Relaxed structures from a DFT study of Ag on Si's site at the Lomer edge dislocation in Si (Fd-3m)

They can include metastable forms and reference structures, such as a clean host or a free molecule. Learned potentials proposed many of the starting structures, and made any amorphous part.

The defect in the dipole's cell (AgSi559, charge +1), relaxed in r2SCAN:
560
Lattice="19.118 -19.3038 -1.9265 19.1181 19.3038 1.9234 0 0 15.3992" pbc="T T T"
Si 19.2 -17.248 -0.002
Si 21.216 -15.865 -0.002
Si 17.391 -15.841 -0.003
Si 15.902 -11.674 -0.002
Si 19.633 -11.735 -0.003
Si 23.47 -11.729 -0.003
Si 12.128 -11.56 -0.003
Si 25.449 -10.364 -0.002
Si 14.053 -10.294 -0.003
Si 17.791 -10.31 -0.003
Si 21.555 -10.339 -0.003
Si 8.272 -6.476 0
Si 12.113 -6.478 -0.001
Si 15.83 -6.306 -0.002
Si 19.542 -6.173 -0.003
Si 23.41 -6.15 -0.003
Si 27.368 -6.032 -0.002
Si 31.289 -6.047 -0.002
Si 10.194 -5.242 -0.001
Si 6.489 -5.027 0
Si 13.898 -5.026 -0.001
Si 17.582 -4.807 -0.003
Si 21.412 -4.781 -0.003
Si 25.307 -4.729 -0.003
Si 33.345 -4.741 -0.002
Si 29.342 -4.584 -0.003
Si 9 -1.248 -0.001
Si 11.381 -1.25 -0.001
Si 5.412 -0.768 0
Si 14.965 -0.766 -0.001
Si 1.545 -0.711 0
Si 18.831 -0.693 -0.001
Si 26.809 -0.711 -0.009
Si 35.914 -0.668 -0.003
Si 31.977 -0.553 -0.003
Si 22.685 -0.542 0.011
Si 18.852 -18.592 1.924
Si 17.583 -14.484 1.922
Si 21.396 -14.494 1.923
Si 19.534 -13.103 1.922
Si 23.396 -13.132 1.922
Si 15.833 -12.986 1.923
Si 10.19 -9.02 1.923
Si 14.053 -9.01 1.922
Si 17.792 -8.973 1.921
Si 21.557 -8.946 1.921
Si 25.453 -8.927 1.922
Si 29.315 -8.927 1.923
Si 8.261 -7.752 1.925
Si 12.125 -7.754 1.924
Si 15.897 -7.62 1.922
Si 23.475 -7.558 1.92
Si 19.637 -7.546 1.919
Si 27.382 -7.48 1.922
Si 10.193 -3.997 1.924
Si 6.582 -3.726 1.925
Si 13.802 -3.727 1.925
Si 17.39 -3.45 1.92
Si 21.238 -3.378 1.896
Si 25.213 -3.325 1.918
Si 33.478 -3.345 1.924
Si 8.504 -2.482 1.924
Si 11.881 -2.481 1.925
Si 4.987 -2.101 1.925
Si 15.396 -2.097 1.924
Si 19.197 -2.033 1.92
Si 23.116 -1.957 1.91
Si 27.174 -1.957 1.932
Si 35.578 -2.021 1.923
Si 31.588 -1.903 1.926
Si 7.935 1.894 1.924
Si 12.433 1.894 1.924
Si 3.938 2.021 1.925
Si 16.422 2.026 1.926
Si 20.257 2.081 1.939
Si 23.949 2.138 1.944
Si 34.522 2.1 1.921
Si 27.624 2.424 1.892
Si 31.007 2.485 1.923
Si 10.183 3.111 1.924
Si 6.041 3.344 1.924
Si 14.322 3.346 1.925
Si 18.25 3.453 1.929
Si 22.04 3.521 1.942
Si 25.675 3.642 1.872
Si 32.929 3.729 1.924
Si 29.29 3.972 1.914
Si 8.255 7.486 1.924
Si 12.125 7.484 1.924
Si 16.027 7.572 1.925
Si 19.862 7.576 1.926
Si 23.606 7.626 1.923
Si 27.374 7.74 1.921
Si 10.191 8.928 1.924
Si 14.051 8.935 1.925
Si 17.941 8.965 1.925
Si 21.715 8.985 1.924
Si 25.454 9.007 1.923
Si 29.311 9.003 1.922
Si 23.68 12.991 1.924
Si 16.115 13.136 1.925
Si 19.977 13.107 1.924
Si 18.115 14.497 1.925
Si 21.928 14.486 1.924
Si 29.371 -3.156 1.951
Si 19.201 -17.248 3.848
Si 21.217 -15.864 3.848
Si 17.393 -15.839 3.848
Si 15.901 -11.674 3.848
Si 19.633 -11.734 3.847
Si 23.47 -11.728 3.847
Si 12.127 -11.563 3.844
Si 25.449 -10.363 3.847
Si 14.051 -10.296 3.845
Si 17.791 -10.31 3.846
Si 21.554 -10.338 3.846
Si 15.829 -6.307 3.846
Si 19.545 -6.165 3.833
Si 23.405 -6.153 3.843
Si 27.363 -6.035 3.848
Si 10.193 -5.243 3.849
Si 13.896 -5.029 3.85
Si 17.581 -4.806 3.845
Si 21.418 -4.769 3.832
Si 25.299 -4.732 3.843
Si 33.343 -4.741 3.85
Si 8.999 -1.248 3.849
Si 11.38 -1.249 3.849
Si 14.966 -0.766 3.849
Si 35.908 -0.667 3.847
Si 26.694 -0.563 3.817
Si 31.971 -0.545 3.847
Si 7.543 0.543 3.849
Si 12.832 0.544 3.849
Si 3.604 0.668 3.85
Si 16.77 0.672 3.849
Si 20.645 0.722 3.848
Si 24.533 0.75 3.813
Si 34.102 0.768 3.847
Si 28.131 1.239 3.844
Si 30.513 1.244 3.844
Si 10.186 4.573 3.849
Si 6.167 4.742 3.849
Si 25.587 4.979 3.821
Si 33.024 5.029 3.848
Si 29.31 5.224 3.837
Si 8.227 6.038 3.849
Si 12.145 6.037 3.85
Si 23.678 6.299 3.838
Si 27.376 6.44 3.827
Si 31.23 6.465 3.842
Si 21.72 10.319 3.85
Si 25.453 10.291 3.848
Si 23.61 11.678 3.849
Si 22.12 15.842 3.849
Si 18.299 15.866 3.85
Si 20.312 17.25 3.849
Si 8.272 -6.478 3.85
Si 12.111 -6.482 3.851
Si 31.293 -6.055 3.859
Si 6.489 -5.028 3.85
Si 29.344 -4.602 3.863
Si 5.41 -0.767 3.85
Si 1.542 -0.71 3.85
Si 18.837 -0.701 3.851
Si 22.712 -0.658 3.858
Si 14.204 4.742 3.851
Si 18.088 4.817 3.855
Si 21.888 4.854 3.876
Si 16.091 6.173 3.852
Si 19.941 6.219 3.858
Si 14.058 10.366 3.851
Si 17.95 10.351 3.851
Si 16.034 11.737 3.851
Si 19.876 11.741 3.85
Si 12.137 11.815 3.851
Si 18.851 -18.592 5.773
Si 17.584 -14.482 5.773
Si 21.397 -14.493 5.773
Si 19.535 -13.101 5.772
Si 23.396 -13.131 5.772
Si 15.834 -12.986 5.774
Si 10.181 -9.036 5.773
Si 14.051 -9.013 5.772
Si 17.794 -8.967 5.767
Si 21.555 -8.945 5.77
Si 25.45 -8.928 5.772
Si 29.313 -8.926 5.773
Si 8.261 -7.755 5.774
Si 12.118 -7.764 5.772
Si 15.896 -7.62 5.771
Si 23.473 -7.558 5.77
Si 19.64 -7.539 5.764
Si 27.378 -7.48 5.773
Si 10.191 -3.997 5.774
Si 6.581 -3.725 5.774
Si 13.801 -3.727 5.773
Si 17.385 -3.454 5.772
Si 21.216 -3.424 5.771
Si 25.171 -3.339 5.77
Si 33.468 -3.342 5.773
Si 29.326 -3.117 5.77
Si 8.502 -2.481 5.774
Si 11.879 -2.482 5.774
Si 4.985 -2.1 5.775
Si 15.395 -2.099 5.773
Si 19.195 -2.046 5.773
Si 23.063 -2.019 5.778
Si 35.572 -2.019 5.772
Si 27.065 -1.894 5.765
Si 31.574 -1.894 5.772
Si 7.936 1.894 5.774
Si 12.439 1.894 5.774
Si 3.938 2.022 5.774
Si 16.437 2.022 5.775
Si 20.294 2.058 5.776
Si 24.096 2.104 5.76
Si 34.525 2.101 5.771
Si 27.628 2.47 5.768
Si 31.006 2.479 5.771
Si 10.186 3.111 5.774
Si 6.042 3.344 5.774
Si 14.332 3.343 5.774
Si 18.277 3.44 5.774
Si 22.106 3.462 5.77
Si 25.704 3.71 5.766
Si 32.928 3.725 5.772
Si 29.313 3.99 5.769
Si 8.255 7.486 5.774
Si 12.125 7.484 5.775
Si 16.027 7.572 5.777
Si 19.861 7.575 5.782
Si 23.611 7.615 5.77
Si 27.365 7.72 5.761
Si 10.191 8.928 5.775
Si 14.051 8.934 5.776
Si 17.941 8.965 5.779
Si 21.719 8.978 5.772
Si 25.455 9.001 5.77
Si 29.303 8.99 5.764
Si 23.68 12.99 5.774
Si 16.114 13.138 5.775
Si 19.977 13.107 5.775
Si 18.115 14.497 5.775
Si 21.928 14.485 5.775
Si 19.202 -17.248 7.698
Si 21.217 -15.864 7.697
Si 17.393 -15.839 7.697
Si 15.906 -11.668 7.697
Si 19.632 -11.732 7.697
Si 23.469 -11.727 7.697
Si 12.128 -11.562 7.701
Si 25.447 -10.363 7.697
Si 14.052 -10.294 7.699
Si 17.796 -10.3 7.697
Si 21.554 -10.335 7.697
Si 8.271 -6.479 7.699
Si 12.109 -6.483 7.695
Si 15.827 -6.309 7.697
Si 19.534 -6.182 7.697
Si 23.401 -6.158 7.697
Si 27.356 -6.032 7.697
Si 31.28 -6.038 7.697
Si 10.192 -5.244 7.698
Si 6.489 -5.028 7.698
Si 13.894 -5.031 7.696
Si 17.578 -4.81 7.697
Si 21.4 -4.797 7.698
Si 25.294 -4.734 7.698
Si 33.338 -4.738 7.697
Si 29.319 -4.572 7.697
Si 8.999 -1.248 7.698
Si 11.381 -1.249 7.699
Si 5.41 -0.767 7.7
Si 14.968 -0.766 7.698
Si 1.542 -0.71 7.7
Si 18.842 -0.705 7.698
Si 22.72 -0.66 7.699
Si 35.907 -0.666 7.697
Si 26.675 -0.548 7.696
Si 31.967 -0.544 7.697
Si 7.543 0.543 7.699
Si 12.834 0.543 7.698
Si 3.604 0.668 7.7
Si 16.775 0.669 7.698
Si 20.653 0.714 7.698
Si 24.535 0.758 7.696
Si 34.101 0.768 7.696
Si 28.129 1.243 7.696
Si 30.511 1.246 7.697
Si 10.188 4.572 7.699
Si 6.168 4.742 7.699
Si 14.208 4.74 7.699
Si 18.1 4.808 7.698
Si 21.918 4.819 7.697
Si 25.603 5.013 7.698
Si 33.024 5.027 7.697
Si 29.317 5.234 7.696
Si 8.227 6.038 7.699
Si 12.148 6.036 7.699
Si 16.1 6.167 7.698
Si 19.963 6.197 7.698
Si 23.679 6.302 7.699
Si 27.391 6.46 7.698
Si 31.237 6.471 7.696
Si 21.724 10.313 7.699
Si 25.455 10.285 7.698
Si 14.059 10.364 7.703
Si 17.947 10.355 7.699
Si 16.032 11.739 7.7
Si 19.878 11.738 7.699
Si 23.611 11.674 7.698
Si 12.138 11.811 7.706
Si 22.117 15.842 7.699
Si 18.293 15.868 7.699
Si 20.309 17.251 7.698
Si 18.852 -18.592 9.623
Si 17.583 -14.483 9.623
Si 21.396 -14.493 9.622
Si 19.534 -13.102 9.622
Si 23.395 -13.131 9.622
Si 15.835 -12.983 9.62
Si 10.191 -9.02 9.625
Si 14.054 -9.009 9.624
Si 17.795 -8.967 9.628
Si 21.556 -8.944 9.624
Si 25.451 -8.928 9.623
Si 29.313 -8.927 9.621
Si 8.261 -7.752 9.624
Si 12.125 -7.754 9.623
Si 15.898 -7.618 9.624
Si 23.473 -7.557 9.624
Si 19.641 -7.538 9.631
Si 27.378 -7.48 9.622
Si 10.191 -3.998 9.623
Si 6.581 -3.726 9.623
Si 13.8 -3.728 9.621
Si 17.386 -3.454 9.623
Si 21.218 -3.422 9.623
Si 25.172 -3.337 9.625
Si 33.468 -3.342 9.622
Si 29.326 -3.116 9.624
Si 8.503 -2.482 9.623
Si 11.88 -2.482 9.623
Si 4.986 -2.101 9.624
Si 15.395 -2.1 9.621
Si 19.196 -2.046 9.624
Si 23.065 -2.016 9.622
Si 35.572 -2.02 9.621
Si 27.066 -1.893 9.628
Si 31.574 -1.894 9.622
Si 7.936 1.894 9.623
Si 12.439 1.893 9.623
Si 3.938 2.021 9.624
Si 16.438 2.022 9.622
Si 20.295 2.059 9.62
Si 24.098 2.106 9.629
Si 34.526 2.101 9.621
Si 27.63 2.47 9.625
Si 31.007 2.479 9.624
Si 10.186 3.111 9.623
Si 6.042 3.344 9.623
Si 14.332 3.342 9.623
Si 18.278 3.44 9.623
Si 22.108 3.463 9.625
Si 25.707 3.711 9.632
Si 32.929 3.725 9.621
Si 29.314 3.99 9.623
Si 8.254 7.486 9.623
Si 12.125 7.483 9.623
Si 16.03 7.568 9.621
Si 19.862 7.575 9.614
Si 23.612 7.614 9.627
Si 27.367 7.723 9.633
Si 10.19 8.927 9.623
Si 14.055 8.928 9.623
Si 17.941 8.964 9.619
Si 21.72 8.977 9.625
Si 25.455 9.002 9.625
Si 29.305 8.992 9.629
Si 23.679 12.99 9.622
Si 16.11 13.139 9.624
Si 19.976 13.107 9.623
Si 18.112 14.497 9.623
Si 21.927 14.485 9.623
Si 19.202 -17.249 11.548
Si 21.217 -15.865 11.547
Si 17.392 -15.841 11.547
Si 15.902 -11.674 11.548
Si 19.633 -11.734 11.548
Si 23.47 -11.728 11.547
Si 12.128 -11.56 11.549
Si 25.449 -10.363 11.548
Si 14.052 -10.294 11.548
Si 17.791 -10.309 11.549
Si 21.555 -10.338 11.548
Si 8.273 -6.477 11.549
Si 12.114 -6.477 11.548
Si 15.832 -6.305 11.549
Si 31.295 -6.056 11.535
Si 27.363 -6.034 11.547
Si 10.194 -5.243 11.548
Si 6.489 -5.027 11.549
Si 13.899 -5.026 11.548
Si 33.344 -4.743 11.545
Si 29.346 -4.603 11.531
Si 8.999 -1.248 11.548
Si 11.381 -1.25 11.548
Si 5.411 -0.768 11.549
Si 14.967 -0.767 11.546
Si 1.543 -0.711 11.549
Si 18.839 -0.7 11.546
Si 22.716 -0.652 11.542
Si 35.909 -0.667 11.546
Si 31.972 -0.545 11.547
Si 7.544 0.543 11.548
Si 12.833 0.544 11.548
Si 3.604 0.667 11.549
Si 16.771 0.671 11.547
Si 20.648 0.724 11.55
Si 34.103 0.768 11.546
Si 28.133 1.24 11.549
Si 10.186 4.572 11.548
Si 6.167 4.742 11.548
Si 14.204 4.741 11.547
Si 18.089 4.816 11.543
Si 21.89 4.853 11.519
Si 33.026 5.031 11.544
Si 8.227 6.038 11.548
Si 12.145 6.036 11.548
Si 16.093 6.171 11.547
Si 19.943 6.218 11.538
Si 21.72 10.319 11.547
Si 25.454 10.29 11.548
Si 14.06 10.362 11.543
Si 17.95 10.351 11.546
Si 16.034 11.735 11.546
Si 19.876 11.74 11.547
Si 23.61 11.678 11.547
Si 12.139 11.81 11.541
Si 22.118 15.841 11.548
Si 18.294 15.867 11.548
Si 20.31 17.25 11.547
Si 19.549 -6.162 11.561
Si 23.406 -6.152 11.551
Si 17.583 -4.805 11.55
Si 21.421 -4.766 11.564
Si 25.3 -4.73 11.553
Si 26.696 -0.561 11.575
Si 24.537 0.757 11.581
Si 30.515 1.245 11.55
Si 25.592 4.984 11.573
Si 29.312 5.225 11.555
Si 23.68 6.299 11.559
Si 27.381 6.444 11.566
Si 31.232 6.466 11.55
Si 29.375 -3.158 13.442
Si 23.968 2.15 13.444
Si 18.854 -18.593 13.473
Si 17.583 -14.484 13.472
Si 21.396 -14.494 13.472
Si 19.534 -13.103 13.472
Si 23.396 -13.132 13.472
Si 15.832 -12.987 13.472
Si 10.192 -9.018 13.474
Si 14.053 -9.009 13.472
Si 17.792 -8.972 13.473
Si 21.557 -8.945 13.473
Si 25.453 -8.927 13.472
Si 29.315 -8.927 13.472
Si 8.261 -7.751 13.474
Si 12.125 -7.753 13.473
Si 15.898 -7.619 13.473
Si 23.475 -7.558 13.474
Si 19.638 -7.546 13.474
Si 27.382 -7.48 13.472
Si 10.193 -3.997 13.473
Si 6.583 -3.726 13.474
Si 13.804 -3.724 13.473
Si 17.392 -3.448 13.474
Si 21.244 -3.372 13.501
Si 25.214 -3.321 13.477
Si 33.48 -3.346 13.471
Si 8.504 -2.482 13.473
Si 11.882 -2.482 13.473
Si 4.987 -2.101 13.474
Si 15.399 -2.096 13.473
Si 19.2 -2.032 13.477
Si 27.179 -1.958 13.456
Si 35.579 -2.021 13.471
Si 23.121 -1.945 13.495
Si 31.589 -1.903 13.468
Si 7.935 1.894 13.473
Si 12.434 1.893 13.473
Si 3.938 2.021 13.474
Si 16.424 2.025 13.471
Si 20.263 2.081 13.46
Si 34.524 2.1 13.472
Si 27.629 2.427 13.499
Si 31.012 2.487 13.471
Si 10.184 3.111 13.473
Si 6.041 3.344 13.473
Si 14.324 3.345 13.473
Si 18.253 3.452 13.47
Si 22.049 3.52 13.453
Si 25.687 3.653 13.522
Si 32.933 3.73 13.467
Si 29.296 3.974 13.478
Si 8.255 7.486 13.473
Si 12.125 7.484 13.473
Si 16.027 7.572 13.472
Si 19.862 7.576 13.469
Si 23.607 7.626 13.474
Si 27.374 7.74 13.476
Si 10.191 8.928 13.473
Si 14.051 8.934 13.472
Si 17.941 8.965 13.472
Si 21.716 8.985 13.472
Si 25.454 9.007 13.474
Si 29.31 9.003 13.473
Si 23.68 12.991 13.472
Si 16.115 13.136 13.472
Si 19.977 13.107 13.473
Si 18.114 14.497 13.473
Si 21.928 14.486 13.473
Si 7.544 0.543 15.399
Si 12.831 0.545 15.398
Si 3.605 0.667 15.399
Si 16.765 0.679 15.399
Ag 24.772 0.733 15.403
Si 20.619 0.767 15.401
Si 34.105 0.762 15.396
Si 28.162 1.157 15.395
Si 30.541 1.251 15.396
Si 10.186 4.573 15.398
Si 6.167 4.742 15.398
Si 14.203 4.742 15.398
Si 18.088 4.817 15.398
Si 21.892 4.852 15.396
Si 25.596 5.02 15.399
Si 33.023 5.027 15.396
Si 29.311 5.229 15.396
Si 8.227 6.038 15.398
Si 12.145 6.037 15.398
Si 16.091 6.173 15.398
Si 19.944 6.217 15.397
Si 23.671 6.312 15.399
Si 27.389 6.461 15.398
Si 31.232 6.467 15.396
Si 21.719 10.32 15.398
Si 25.454 10.293 15.398
Si 14.058 10.366 15.397
Si 17.949 10.352 15.398
Si 16.034 11.737 15.398
Si 19.875 11.741 15.398
Si 23.609 11.679 15.398
Si 12.137 11.815 15.396
Si 22.12 15.841 15.398
Si 18.299 15.866 15.398
Si 20.312 17.25 15.398
